Computed values

elementary step O3* ⟶ O2* + O* on a Ru(10-15) surface precovered with trimethylenemethane, C(CH2)3, at 2.2 nm⁻², 1.35 nm² cell, tmm: trimethylenemethane / harmonic transition-state theory on RPBE//rev-vdW-DF2 (remark: an adsorbed state may be short-lived; it may split as it lands; the layer has a lower arrangement that the search missed; the layer rearranges into a higher form than its reference, and a lower one may exist; the search may have missed a lower arrangement of the layer; the barrier may be far too high, as the top wasn't joined to the reactant; no saddle, as the path falls straight to the products; further bonds break past the saddle) / lg(k_fwd/s⁻¹) at 200 °C: 1.4 / lg(k_fwd/s⁻¹) at 300 °C: 3.4 / lg(k_fwd/s⁻¹) at 400 °C: 4.8
formation of cyclo[CCH(O)CH2CH2CCHCHCH]* and H* from cyclo[CCH(O)CH2CH2CCHCHCH2]* on the Rh(100) facet / harmonic transition-state theory on optB88-vdW//rev-vdW-DF2 (remark: the same calculation in rev-vdW-DF2 missed its lab check on barriers) / lg(k_fwd/s⁻¹) at 200 °C: 8.4 / lg(k_fwd/s⁻¹) at 300 °C: 9.3 / lg(k_fwd/s⁻¹) at 400 °C: 9.9 / log10 kb (s⁻¹ per site, unit coverages) at 300 °C: 5.6
HCHO(ads) → HCO(ads) + H(ads) on Ir(111) at a PF3 precoverage of 2.9 nm⁻², periodic surface cell of 1.03 square nanometres / harmonic transition-state theory on r2SCAN+rVV10//rev-vdW-DF2 (remark: the same calculation in rev-vdW-DF2 missed its lab check on clean surfaces' barriers; the saddle is mainly another motion than the bond's breaking) / lg(k_fwd/s⁻¹) at 200 °C: 12.0 / lg(k_fwd/s⁻¹) at 300 °C: 12.1 / lg(k_fwd/s⁻¹) at 400 °C: 12.3 / log10 kb (s⁻¹ per site, unit coverages) at 300 °C: 4.7
reaction Mo(CH2CHCH2)Cp(CO)2* + H* → Mo(CH2CHCH2)(CO)2* + CpH* on Mo(111) / harmonic transition-state theory on RPBE//rev-vdW-DF2 (remark: the path may rise further; the barrier may be far too high, as the path may not begin at the reactant's lowest pose; only an estimate, as no saddle converged) / log10 of the forward rate constant in s⁻¹ at 200 °C, per site at unit coverages: -4.4 / log10 of the forward rate constant in s⁻¹ at 300 °C, per site at unit coverages: -1.3 / log10 of the forward rate constant in s⁻¹ at 400 °C, per site at unit coverages: 0.8 / log10 kb (s⁻¹ per site, unit coverages) at 300 °C: -3.8